Computed values

According to DFT (r2SCAN), Ga7AlN8 (space group Cm, No. 8) (at p = 8 GPa) has a first-shell Al bond distance (max.) of 1.883 angstrom and a relative change in volume ΔV/V0 of -3.658 %.